Calculated properties

crystal, symmetry, case, functional, remark, result
trigonal ordered Mg2Sn0.5Si0.5O4, "P3m1, no. 156", on the lattice of Mg4GeSiO8, PBEsol, doubtful, directional harmonic mean hole mass ⟨1/mh*⟩⁻¹ 3.410 m_0
tetragonal BiRuO3, "P4mm, no. 99", -, PW91, -, density of states within about 0.2 eV of the Fermi energy 0.482 states/eV per atom
SnO (stannous oxide), -, free-standing 2D crystal, PBE, -, EA 2.73 eV
MgSnSSe, Pmm2, -, PET-OMAD-S (machine-learned potential), -, E_form -0.81 eV atom⁻¹